| Compound | Theory | Remark | log10 of the forward rate constant in s⁻¹ at 200 °C | log10 of the forward rate constant in s⁻¹ at 300 °C | log10 of the forward rate constant in s⁻¹ at 400 °C | log10 of the backward rate constant in site⁻¹ s⁻¹ at 300 °C and unit coverages | log₁₀ of the surface reaction probability per collision from the gas phase at 300 °C |
|---|---|---|---|---|---|---|---|
| HCOOH* dissociation into HCO* and OH* on Ru(10$\bar{1}$5) | harmonic transition-state theory on RPBE//rev-vdW-DF2 | - | 9.1 | 9.9 | 10.4 | 2.5 | -3.0 |
| decomposition of surface-bound CH$_{3}$CCH to surface-bound CH$_{3}$CC and hydrogen adatom on Mo(110) | harmonic transition-state theory on rev-vdW-DF2 | this method missed its lab check on barriers | 3.3 | 5.1 | 6.3 | 3.8 | 0.0 |